Relaxed structures from a DFT study of these cases:
- a C dangling bond (backed by three Si) with added Cl near the interface of Al2O3 on 4H-SiC(0001)
- a C dangling bond (backed by three Si) near the interface of Al2O3 on 4H-SiC(0001)

They can include metastable forms and reference structures, such as a clean host or a free molecule. Learned potentials proposed many of the starting structures, and made any amorphous part.

A periodic cell (Al50C75ClH3O81Si75), relaxed in r2SCAN:
285
Lattice="11.0974 0 0 -0.4268 11.0892 0 0.2194 0.2714 24.2736" pbc="T T T"
C 8.199 0.803 0.126
C 7.346 3.757 0.152
C 4.326 4.477 0.169
C 6.484 6.682 0.214
C 0.454 8.235 0.239
C 5.594 9.662 0.203
C 0.043 0.146 0.31
C 5.195 1.551 0.35
C 10.419 3.096 0.26
C 3.443 7.598 0.332
C 8.688 8.929 0.265
C 2.624 10.545 0.338
C 1.373 5.288 0.394
C 2.188 2.352 0.461
C 9.486 5.993 0.531
Si 6.506 0.295 0.816
Si 8.659 2.534 0.751
Si 4.743 6.241 0.785
Si 6.899 8.435 0.792
Si 5.644 3.294 0.851
Si 7.718 5.455 0.878
Si 1.731 7.067 0.9
Si 0.888 9.947 0.859
Si 9.008 10.703 0.887
Si 3.513 1.117 1.026
Si 0.471 1.83 1.035
Si 2.694 4.081 1.005
Si 9.941 7.76 1.028
Si 3.943 9.27 0.957
Si 10.773 4.741 1.072
C 6.488 0.325 2.742
C 8.629 2.548 2.709
C 4.75 6.258 2.719
C 6.918 8.459 2.719
C 5.631 3.302 2.756
C 7.757 5.494 2.772
C 1.77 7.002 2.8
C 3.911 9.249 2.822
C 0.926 9.966 2.775
C 9.029 10.685 2.784
C 3.491 1.103 2.865
C 0.5 1.819 2.879
C 2.653 4.047 2.86
C 10.763 4.766 2.901
C 9.898 7.735 2.869
Si 9.871 1.321 3.429
Si 6.92 2.056 3.366
Si 9.026 4.256 3.425
Si 6.039 5.025 3.392
Si 3.064 5.786 3.431
Si 8.173 7.229 3.412
Si 5.199 7.981 3.377
Si 2.201 8.73 3.427
Si 10.318 9.474 3.438
Si 7.326 10.183 3.395
Si 4.365 10.95 3.442
Si 1.78 0.579 3.46
Si 3.941 2.822 3.46
Si 0.945 3.537 3.497
Si 0.085 6.506 3.48
C 1.781 0.573 5.338
C 9.878 1.32 5.321
C 6.903 2.055 5.279
C 3.924 2.804 5.338
C 9.027 4.266 5.316
C 6.039 5.021 5.291
C 3.061 5.766 5.322
C 8.173 7.23 5.304
C 5.192 7.971 5.285
C 2.202 8.714 5.321
C 10.317 9.463 5.323
C 7.323 10.18 5.294
C 4.345 10.935 5.324
C 0.935 3.533 5.362
C 0.075 6.495 5.351
Si 6.479 0.329 5.926
Si 3.49 1.072 5.949
Si 8.595 2.546 5.939
Si 5.634 3.294 5.929
Si 7.747 5.507 5.929
Si 4.768 6.253 5.935
Si 9.882 7.731 5.939
Si 6.893 8.46 5.93
Si 3.915 9.204 5.937
Si 9.025 10.682 5.938
Si 0.496 1.802 5.955
Si 2.642 4.036 5.959
Si 10.737 4.763 5.957
Si 1.782 6.989 5.959
Si 0.926 9.938 5.956
C 6.465 0.319 7.809
C 3.482 1.064 7.826
C 0.497 1.793 7.834
C 8.589 2.54 7.823
C 5.631 3.291 7.815
C 2.635 4.023 7.837
C 10.732 4.754 7.834
C 7.752 5.507 7.809
C 4.765 6.245 7.822
C 1.776 6.972 7.841
C 9.879 7.726 7.814
C 6.887 8.456 7.816
C 3.907 9.197 7.832
C 0.925 9.924 7.835
C 9.024 10.677 7.819
Si 8.158 0.809 8.448
Si 5.194 1.56 8.434
Si 10.301 3.019 8.447
Si 4.346 4.518 8.45
Si 8.592 8.948 8.45
Si 2.208 2.294 8.458
Si 7.331 3.796 8.46
Si 1.345 5.243 8.467
Si 9.455 6.004 8.452
Si 6.474 6.728 8.461
Si 3.482 7.471 8.47
Si 0.487 8.197 8.464
Si 5.615 9.685 8.469
Si 2.626 10.431 8.47
Si 10.739 11.15 8.455
C 8.133 0.795 10.34
C 5.188 1.565 10.304
C 10.285 2.996 10.323
C 4.341 4.505 10.341
C 9.466 6.01 10.321
C 6.475 6.717 10.343
C 8.583 8.947 10.324
C 10.739 11.129 10.339
C 2.21 2.292 10.361
C 7.336 3.807 10.368
C 1.337 5.218 10.366
C 3.467 7.461 10.368
C 0.488 8.177 10.354
C 5.603 9.676 10.373
C 2.618 10.436 10.375
Si 0.489 1.775 10.919
Si 8.569 2.513 10.899
Si 5.636 3.283 10.917
Si 2.634 4.015 10.942
Si 10.699 4.734 10.949
Si 9.005 10.662 10.914
Si 6.42 0.315 10.987
Si 3.496 1.079 10.963
Si 7.791 5.547 11.028
Si 4.775 6.235 10.96
Si 1.756 6.933 10.967
Si 9.863 7.728 10.966
Si 6.883 8.434 11.004
Si 3.898 9.184 10.972
Si 0.914 9.889 10.976
H 0.529 1.73 12.392
O 10.58 4.646 12.529
H 4.747 6.201 12.45
O 9.058 10.718 12.549
O 6.199 0.396 12.626
O 3.635 1.17 12.645
O 8.442 2.441 12.559
O 5.626 3.203 12.585
O 2.775 4.01 12.618
O 1.798 6.87 12.624
O 9.735 7.883 12.62
O 6.912 8.287 12.602
O 3.812 9.29 12.615
O 0.878 9.671 12.622
O 7.988 5.691 12.656
Al 4.051 2.916 13.529
Al 8.097 7.384 13.545
Al 4.247 10.848 13.474
Al 9.35 4.047 13.641
Al 6.892 2.311 13.732
Al 1.938 8.433 13.707
Al 10.117 9.406 13.699
Al 9.551 1.012 13.769
Al 2.525 5.373 13.934
O 10.326 2.576 14.131
O 10.433 11.071 14.441
O 7.949 0.997 14.608
O 5.138 1.946 14.625
O 7.723 3.72 14.575
O 8.662 8.878 14.626
O 2.667 10.074 14.603
O 3.936 4.364 14.693
O 2.828 7.038 14.711
O 0.405 8.712 14.79
Al 1.038 10.96 14.908
O 1.984 1.573 14.955
O 1.251 4.476 14.951
O 9.741 5.191 15.005
Al 0.686 2.727 15.088
O 7.595 6.762 15.199
O 5.087 10.516 15.164
Al 7.943 5.085 15.693
Al 6.672 11.173 15.795
Al 0.099 5.416 15.954
Al 3.749 9.588 16.054
Al 4.72 1.299 16.212
Al 8.059 8.339 16.191
Al 4.442 4.315 16.372
Al 2.802 7.113 16.466
O 10.89 2.315 16.642
O 0.941 6.81 16.59
Al 0.302 8.507 16.63
O 4.474 8.006 16.739
O 0.483 10.546 16.651
O 6.213 4.335 16.761
O 2.239 8.82 16.84
O 6.371 1.347 16.904
O 7.345 9.987 16.885
O 3.409 11.078 17.048
O 4.016 2.699 17.091
O 3.266 5.463 17.165
O 9.59 8.178 17.211
O 8.903 5.037 17.279
Al 0.15 0.852 17.551
O 0.348 4.612 17.585
O 7.175 7.457 17.595
Al 6.821 2.91 17.704
Al 10.012 3.524 17.769
Al 1.851 10.345 17.863
O 8.488 2.62 18.148
Al 5.553 7.803 18.116
Al 8.587 6.53 18.191
Al 1.919 5.033 18.294
O 1.769 0.996 18.371
Al 3.228 2.002 18.521
O 9.531 11.201 18.493
O 0.476 8.876 18.631
Al 7.114 10.276 18.68
O 5.484 9.47 18.864
O 2.374 3.465 19.125
Al 9.845 8.858 19.104
O 10.609 2.616 19.268
O 6.032 3.371 19.345
O 2.616 9.841 19.327
Al 9.155 1.426 19.445
O 5.127 6.537 19.408
O 4.512 1.138 19.526
O 7.675 5.649 19.473
O 1.891 6.3 19.505
O 9.737 6.992 19.501
O 7.317 0.771 19.555
O 8.121 9.184 19.597
Al 4.201 10.416 19.65
Al 6.13 5.078 19.82
Al 1.598 8.145 19.869
Al 1.013 2.818 20.096
Al 5.951 1.905 20.411
Al 8.88 6.014 20.719
Al 4.32 7.062 20.937
O 3.078 8.194 20.866
O 10.157 9.488 20.912
O 1.573 1.413 21.057
O 9.669 0.957 21.158
O 0.846 4.174 21.227
Al 1.702 5.831 21.352
O 0.755 7.367 21.385
Al 8.457 9.103 21.421
O 4.458 10.333 21.407
O 8.848 4.453 21.483
O 3.548 5.562 21.511
O 8.077 7.322 21.629
Al -0.16 11.162 21.553
O 4.394 2.675 21.715
O 7.137 2.158 21.813
O 6.137 5.026 21.768
O 5.607 7.878 21.84
O 1.187 9.885 21.875
O 7.225 10.28 21.982
Al 2.902 9.546 22.13
Al 3.004 1.585 22.167
Al 8.342 0.836 22.374
Al 7.585 3.805 22.426
Al 4.423 4.35 22.472
Al 0.071 8.591 22.531
Al 5.658 9.601 22.509
Al 6.721 6.751 22.563
Al 0.669 3.749 22.947
Cl 10.142 6.266 23.058
O 9.363 9.151 23.112
O 2.942 11.181 23.137
O 11.198 0.658 23.187
O 2.198 2.732 23.247
O 1.597 5.284 23.214
O 3.548 8.322 23.233
H 5.369 1.801 23.533

A periodic cell (Al50C75ClH3O81Si75), relaxed in HSE06:
285
Lattice="11.0974 0 0 -0.4268 11.0892 0 0.2194 0.2714 24.2736" pbc="T T T"
C 8.182 0.845 0.126
C 10.331 3.179 0.205
C 7.328 3.809 0.171
C 4.303 4.52 0.19
C 6.484 6.728 0.217
C 0.449 8.303 0.215
C 5.591 9.7 0.239
C 0.042 0.194 0.296
C 1.314 5.312 0.321
C 3.458 7.64 0.344
C 8.679 8.98 0.267
C 2.621 10.589 0.34
C 5.19 1.598 0.35
C 2.237 2.424 0.385
C 9.47 6.064 0.601
Si 6.497 0.333 0.828
Si 8.62 2.579 0.774
Si 4.744 6.276 0.789
Si 1.718 7.101 0.85
Si 6.897 8.482 0.812
Si 0.476 1.929 0.886
Si 5.623 3.346 0.86
Si 7.698 5.506 0.911
Si 0.888 10.007 0.877
Si 9.006 10.757 0.885
Si 3.508 1.171 1.034
Si 2.653 4.141 1.008
Si 3.934 9.317 0.98
Si 10.761 4.784 1.086
Si 9.942 7.84 1.055
C 6.486 0.375 2.748
C 8.62 2.596 2.714
C 4.751 6.305 2.722
C 6.92 8.506 2.732
C 0.511 1.889 2.784
C 5.627 3.351 2.762
C 7.75 5.542 2.792
C 1.77 7.046 2.766
C 3.91 9.299 2.839
C 0.926 10.014 2.779
C 9.033 10.738 2.778
C 3.495 1.149 2.868
C 2.64 4.106 2.857
C 10.756 4.812 2.905
C 9.903 7.795 2.885
Si 1.775 0.641 3.43
Si 9.888 1.378 3.394
Si 6.915 2.104 3.371
Si 9.021 4.304 3.43
Si 6.032 5.074 3.403
Si 3.063 5.84 3.425
Si 8.174 7.28 3.421
Si 5.199 8.029 3.383
Si 2.201 8.776 3.422
Si 10.321 9.532 3.444
Si 7.329 10.235 3.394
Si 4.365 10.999 3.449
Si 3.935 2.875 3.454
Si 0.942 3.582 3.482
Si 0.091 6.557 3.474
C 1.78 0.628 5.315
C 9.892 1.375 5.294
C 6.906 2.109 5.276
C 3.925 2.858 5.332
C 0.939 3.579 5.35
C 9.031 4.319 5.314
C 6.04 5.074 5.296
C 3.063 5.82 5.316
C 0.085 6.546 5.344
C 8.18 7.28 5.306
C 5.197 8.022 5.286
C 2.205 8.761 5.316
C 10.323 9.515 5.321
C 7.331 10.234 5.289
C 4.35 10.987 5.325
Si 6.486 0.383 5.918
Si 3.49 1.124 5.937
Si 0.502 1.852 5.943
Si 8.604 2.597 5.923
Si 5.636 3.347 5.925
Si 10.745 4.815 5.947
Si 7.752 5.557 5.927
Si 4.769 6.306 5.936
Si 9.889 7.781 5.933
Si 6.9 8.513 5.923
Si 3.919 9.255 5.934
Si 0.931 9.993 5.944
Si 9.035 10.738 5.923
Si 2.645 4.09 5.95
Si 1.788 7.041 5.962
C 6.48 0.378 7.794
C 3.487 1.115 7.816
C 0.507 1.842 7.821
C 8.602 2.593 7.806
C 5.636 3.345 7.808
C 2.643 4.079 7.831
C 10.746 4.808 7.824
C 7.76 5.557 7.804
C 4.768 6.3 7.822
C 1.788 7.027 7.845
C 9.889 7.774 7.805
C 6.898 8.509 7.801
C 3.917 9.254 7.827
C 0.934 9.977 7.822
C 9.038 10.729 7.804
Si 0.082 0.11 8.447
Si 8.178 0.863 8.424
Si 5.203 1.613 8.415
Si 2.217 2.349 8.445
Si 10.315 3.072 8.426
Si 7.339 3.845 8.449
Si 4.354 4.572 8.448
Si 9.465 6.052 8.444
Si 6.481 6.783 8.447
Si 8.602 9 8.434
Si 5.632 9.744 8.449
Si 1.355 5.298 8.469
Si 3.495 7.534 8.478
Si 0.494 8.253 8.457
Si 2.629 10.48 8.466
C 8.17 0.851 10.309
C 5.201 1.617 10.282
C 2.223 2.349 10.344
C 10.307 3.047 10.294
C 4.354 4.559 10.345
C 9.475 6.051 10.314
C 6.482 6.772 10.318
C 0.488 8.231 10.34
C 8.595 8.995 10.305
C 5.641 9.75 10.34
C 10.756 11.175 10.335
C 7.348 3.851 10.359
C 1.351 5.276 10.373
C 3.489 7.542 10.382
C 2.617 10.484 10.371
Si 6.466 0.39 10.933
Si 3.505 1.123 10.927
Si 0.504 1.826 10.898
Si 8.601 2.565 10.87
Si 5.648 3.329 10.915
Si 2.648 4.068 10.941
Si 10.707 4.776 10.944
Si 9.865 7.769 10.949
Si 9.027 10.705 10.898
Si 7.79 5.598 11.008
Si 4.788 6.299 10.954
Si 1.768 7.008 10.957
Si 6.895 8.486 10.981
Si 3.943 9.286 10.979
Si 0.917 9.926 11.002
H 0.542 1.792 12.371
H 4.78 6.257 12.442
O 8.499 2.469 12.532
O 10.562 4.622 12.519
O 9.071 10.724 12.535
O 6.334 0.566 12.589
O 3.659 1.221 12.598
O 5.649 3.213 12.59
O 2.804 4.022 12.625
O 7.934 5.744 12.627
O 1.769 6.96 12.594
O 9.705 7.89 12.601
O 6.905 8.332 12.575
O 4.002 9.517 12.583
O 0.84 9.674 12.648
Al 4.083 2.869 13.497
Al 8.05 7.379 13.522
Al 4.407 11.02 13.455
Al 6.954 2.239 13.64
Al 9.395 3.934 13.638
Al 10.07 9.351 13.705
Al 9.574 0.93 13.805
Al 1.793 8.33 13.778
Al 2.545 5.212 14.035
O 10.36 2.482 14.152
O 7.741 3.657 14.544
O 10.411 10.975 14.491
O 7.963 0.945 14.611
O 5.069 1.748 14.562
O 8.597 8.851 14.624
O 2.578 9.861 14.62
O 3.948 4.227 14.74
O 2.758 6.876 14.732
O 0.296 8.57 14.808
Al 1.03 10.839 14.914
O 1.979 1.436 14.981
O 1.255 4.34 15.007
O 9.769 5.085 14.996
Al 0.702 2.595 15.136
O 5.089 10.437 15.142
O 7.625 6.703 15.198
Al 7.996 5.021 15.654
Al 6.669 11.103 15.787
Al 0.092 5.301 15.99
Al 3.733 9.466 15.995
Al 4.689 1.181 16.212
Al 8.057 8.266 16.2
Al 4.436 4.201 16.426
Al 2.783 6.999 16.488
O 0.914 6.699 16.631
O 10.912 2.196 16.685
O 4.468 7.893 16.726
Al 0.284 8.405 16.651
O 0.492 10.425 16.661
O 6.196 4.223 16.768
O 2.223 8.683 16.85
O 6.35 1.273 16.88
O 7.331 9.915 16.892
O 3.41 10.93 17.025
O 3.982 2.579 17.101
O 3.253 5.357 17.195
O 9.582 8.109 17.22
O 8.927 4.962 17.258
Al 0.186 0.725 17.576
O 0.343 4.507 17.622
O 7.185 7.354 17.626
Al 6.815 2.816 17.708
Al 10.015 3.414 17.787
Al 1.872 10.2 17.872
O 8.491 2.518 18.131
Al 5.55 7.708 18.113
Al 8.625 6.447 18.195
Al 1.902 4.962 18.333
O 1.795 0.844 18.4
O 9.571 11.091 18.535
Al 3.196 1.916 18.551
O 0.471 8.829 18.66
Al 7.082 10.201 18.683
O 5.483 9.37 18.859
Al 9.832 8.858 19.116
O 2.342 3.382 19.159
O 10.586 2.533 19.308
O 6.044 3.319 19.339
O 2.679 9.639 19.314
Al 9.137 1.323 19.444
O 5.172 6.438 19.436
O 7.309 0.698 19.547
O 4.507 1.046 19.494
O 7.815 5.456 19.51
O 1.907 6.254 19.522
O 9.737 6.972 19.504
O 8.11 9.151 19.615
Al 4.217 10.337 19.633
Al 6.213 5.01 19.861
Al 1.596 8.093 19.897
Al 0.968 2.823 20.162
Al 5.887 1.901 20.444
Al 8.934 6.004 20.745
O 10.129 9.466 20.949
Al 4.314 6.922 20.96
O 3.017 8.018 21
O 1.559 1.42 21.093
O 0.698 4.262 21.147
O 9.638 0.9 21.172
Al 1.694 5.824 21.373
O 0.669 7.33 21.387
Al 8.413 9.098 21.438
O 4.418 10.251 21.393
Al -0.181 11.162 21.537
O 4.463 2.547 21.607
O 3.524 5.42 21.56
O 8.085 7.295 21.616
O 9.147 4.441 21.728
O 6.381 5.043 21.728
O 7.19 2.193 21.777
O 5.585 7.791 21.834
O 1.202 9.865 21.761
O 7.149 10.242 22.006
Al 3.025 1.515 22.145
Al 2.886 9.505 22.112
Al 8.291 0.804 22.376
Al 7.597 3.824 22.453
Al 0.044 8.645 22.49
Al 4.028 4.077 22.632
Al 6.728 6.705 22.561
Al 5.57 9.511 22.568
Al 10.85 4.254 22.671
Cl 10.071 6.453 23.147
O 9.314 9.176 23.131
O 2.904 11.141 23.148
O 11.236 0.591 23.174
O 2.682 2.879 23.213
O 1.379 5.256 23.177
O 3.711 8.496 23.295
H 5.372 1.839 23.532

A periodic cell (Al50C75ClH3O81Si75), relaxed in HSE06:
285
Lattice="11.0974 0 0 -0.4268 11.0892 0 0.2194 0.2714 24.2736" pbc="T T T"
C 8.198 0.809 0.132
C 7.345 3.762 0.159
C 4.327 4.485 0.179
C 6.485 6.689 0.222
C 0.455 8.243 0.238
C 5.597 9.669 0.219
C 0.042 0.152 0.312
C 10.419 3.103 0.27
C 3.45 7.611 0.336
C 8.689 8.934 0.262
C 2.623 10.557 0.333
C 5.194 1.559 0.359
C 1.374 5.295 0.389
C 2.185 2.36 0.462
C 9.488 5.999 0.531
Si 6.506 0.302 0.826
Si 8.658 2.539 0.758
Si 4.745 6.25 0.794
Si 6.902 8.443 0.802
Si 5.643 3.302 0.862
Si 7.72 5.461 0.886
Si 1.734 7.074 0.898
Si 0.889 9.956 0.865
Si 9.009 10.708 0.894
Si 3.511 1.127 1.033
Si 0.471 1.835 1.044
Si 2.692 4.089 1.012
Si 9.941 7.767 1.031
Si 3.941 9.283 0.967
Si 10.775 4.75 1.079
C 6.49 0.334 2.748
C 8.63 2.555 2.712
C 4.751 6.266 2.724
C 6.92 8.466 2.725
C 5.633 3.311 2.763
C 7.758 5.501 2.777
C 1.774 7.01 2.798
C 3.912 9.26 2.83
C 0.928 9.973 2.777
C 9.03 10.692 2.788
C 3.491 1.112 2.871
C 0.5 1.826 2.886
C 2.654 4.055 2.865
C 10.766 4.774 2.906
C 9.9 7.743 2.872
Si 9.872 1.328 3.432
Si 6.922 2.065 3.37
Si 9.029 4.264 3.427
Si 6.04 5.035 3.396
Si 3.066 5.794 3.433
Si 8.175 7.236 3.414
Si 5.2 7.99 3.38
Si 2.203 8.739 3.429
Si 10.32 9.482 3.44
Si 7.327 10.191 3.398
Si 4.367 10.96 3.446
Si 1.782 0.586 3.463
Si 3.943 2.831 3.464
Si 0.947 3.544 3.5
Si 0.088 6.515 3.48
C 1.783 0.581 5.34
C 9.88 1.329 5.321
C 6.905 2.064 5.279
C 3.926 2.813 5.341
C 9.03 4.275 5.316
C 6.041 5.031 5.292
C 3.063 5.775 5.322
C 8.176 7.239 5.303
C 5.194 7.98 5.285
C 2.204 8.722 5.321
C 10.32 9.471 5.323
C 7.326 10.189 5.294
C 4.348 10.945 5.326
C 0.938 3.541 5.364
C 0.078 6.504 5.35
Si 6.482 0.339 5.924
Si 3.492 1.081 5.948
Si 8.597 2.555 5.937
Si 5.637 3.304 5.928
Si 7.75 5.516 5.926
Si 4.77 6.263 5.933
Si 9.885 7.74 5.936
Si 6.895 8.47 5.927
Si 3.917 9.213 5.936
Si 9.028 10.691 5.935
Si 0.498 1.81 5.954
Si 2.645 4.046 5.958
Si 10.74 4.773 5.954
Si 1.784 6.998 5.959
Si 0.928 9.946 5.955
C 6.47 0.331 7.804
C 3.485 1.074 7.824
C 0.5 1.802 7.831
C 8.592 2.55 7.819
C 5.634 3.301 7.812
C 2.638 4.034 7.836
C 10.736 4.764 7.831
C 7.755 5.516 7.805
C 4.766 6.256 7.818
C 1.78 6.981 7.84
C 9.882 7.735 7.809
C 6.89 8.467 7.809
C 3.91 9.208 7.829
C 0.928 9.932 7.832
C 9.027 10.687 7.816
Si 8.162 0.819 8.441
Si 5.198 1.57 8.427
Si 10.304 3.029 8.438
Si 4.349 4.528 8.445
Si 9.458 6.014 8.446
Si 8.595 8.958 8.442
Si 10.743 11.158 8.45
Si 2.212 2.304 8.454
Si 7.334 3.807 8.455
Si 1.347 5.253 8.466
Si 6.477 6.74 8.452
Si 3.486 7.483 8.466
Si 0.49 8.206 8.459
Si 5.62 9.697 8.461
Si 2.628 10.441 8.467
C 8.139 0.806 10.332
C 5.192 1.577 10.295
C 10.289 3.004 10.31
C 4.346 4.516 10.334
C 9.469 6.019 10.313
C 6.477 6.729 10.328
C 0.49 8.186 10.346
C 8.586 8.956 10.313
C 10.745 11.136 10.333
C 2.214 2.304 10.355
C 7.341 3.818 10.362
C 1.339 5.228 10.366
C 3.472 7.476 10.363
C 5.611 9.691 10.361
C 2.62 10.447 10.37
Si 0.492 1.785 10.905
Si 8.576 2.524 10.889
Si 5.641 3.293 10.907
Si 2.64 4.027 10.934
Si 10.697 4.74 10.94
Si 4.779 6.248 10.947
Si 9.012 10.671 10.902
Si 6.427 0.33 10.973
Si 3.501 1.089 10.953
Si 7.791 5.562 11.017
Si 1.76 6.947 10.96
Si 9.864 7.737 10.955
Si 6.887 8.444 10.99
Si 3.907 9.204 10.963
Si 0.917 9.894 10.974
H 0.526 1.743 12.379
H 4.758 6.215 12.435
O 8.456 2.443 12.549
O 10.561 4.632 12.517
O 9.066 10.719 12.537
O 6.216 0.43 12.614
O 3.644 1.184 12.633
O 5.637 3.207 12.574
O 2.79 4.018 12.611
O 7.97 5.718 12.638
O 1.798 6.887 12.614
O 9.731 7.888 12.608
O 6.911 8.3 12.586
O 3.848 9.329 12.598
O 0.875 9.665 12.617
Al 4.072 2.919 13.511
Al 8.087 7.385 13.528
Al 4.265 10.873 13.459
Al 9.365 4.001 13.64
Al 6.899 2.293 13.71
Al 1.911 8.417 13.713
Al 10.107 9.395 13.689
Al 9.553 0.988 13.768
Al 2.53 5.345 13.946
O 10.338 2.542 14.132
O 10.421 11.044 14.447
O 7.948 0.986 14.6
O 5.135 1.933 14.612
O 7.731 3.707 14.559
O 8.652 8.869 14.616
O 2.655 10.037 14.597
O 3.937 4.345 14.695
O 2.813 7.01 14.708
O 0.393 8.707 14.791
Al 1.023 10.917 14.916
O 1.966 1.525 14.971
O 1.256 4.441 14.954
O 9.758 5.144 15.005
Al 0.688 2.691 15.1
O 7.622 6.749 15.192
O 5.072 10.527 15.162
Al 7.976 5.073 15.67
Al 6.668 11.17 15.792
Al 0.108 5.384 15.957
Al 3.734 9.575 16.043
Al 4.717 1.276 16.2
Al 8.066 8.329 16.185
Al 4.435 4.287 16.375
Al 2.793 7.095 16.462
O 0.932 6.791 16.581
Al 0.296 8.489 16.633
O 10.893 2.299 16.655
O 4.461 7.999 16.736
O 0.473 10.519 16.664
O 6.198 4.309 16.761
O 2.226 8.798 16.835
O 6.369 1.341 16.897
O 7.341 9.98 16.876
O 3.403 11.058 17.045
O 4.005 2.67 17.087
O 3.258 5.444 17.164
O 9.589 8.165 17.212
O 8.9 5.026 17.273
Al 0.15 0.832 17.559
O 0.348 4.597 17.591
O 7.17 7.454 17.584
Al 6.818 2.902 17.702
Al 10.012 3.508 17.775
Al 1.85 10.318 17.867
Al 5.549 7.8 18.109
O 8.485 2.616 18.156
Al 8.573 6.516 18.182
Al 1.918 5.016 18.301
O 1.768 0.963 18.384
Al 3.223 1.975 18.52
O 9.518 11.205 18.491
O 0.472 8.855 18.646
Al 7.124 10.268 18.674
O 5.492 9.462 18.863
O 2.366 3.44 19.122
Al 9.843 8.823 19.119
O 10.605 2.612 19.283
O 6.029 3.362 19.346
O 2.633 9.792 19.316
Al 9.153 1.418 19.45
O 5.121 6.532 19.406
O 4.513 1.121 19.531
O 7.66 5.642 19.467
O 1.892 6.284 19.512
O 9.718 6.974 19.497
O 7.318 0.762 19.552
O 8.127 9.182 19.601
Al 4.204 10.398 19.653
Al 6.119 5.068 19.823
Al 1.596 8.13 19.882
Al 1.01 2.811 20.109
Al 5.962 1.892 20.399
Al 8.856 6.013 20.716
Al 4.317 7.05 20.936
O 3.058 8.167 20.903
O 10.151 9.468 20.931
O 1.566 1.411 21.075
O 9.659 0.937 21.165
O 0.854 4.167 21.241
Al 1.702 5.827 21.358
O 0.739 7.353 21.387
Al 8.446 9.102 21.431
O 4.445 10.313 21.411
O 8.833 4.466 21.495
O 3.547 5.554 21.518
O 8.074 7.318 21.636
Al -0.17 11.157 21.57
O 4.379 2.674 21.731
O 7.135 2.154 21.809
O 6.13 5.02 21.769
O 5.603 7.859 21.84
O 1.182 9.881 21.872
O 7.204 10.268 21.992
Al 2.894 9.543 22.138
Al 2.995 1.587 22.185
Al 8.328 0.823 22.38
Al 7.577 3.802 22.432
Al 4.42 4.346 22.481
Al 0.058 8.588 22.526
Al 5.632 9.579 22.53
Al 6.719 6.743 22.571
Al 0.671 3.756 22.961
Cl 10.138 6.264 23.078
O 9.348 9.148 23.128
O 11.194 0.649 23.2
O 1.597 5.288 23.227
O 2.933 11.18 23.152
O 2.193 2.732 23.271
O 3.6 8.377 23.261
H 5.368 1.813 23.542
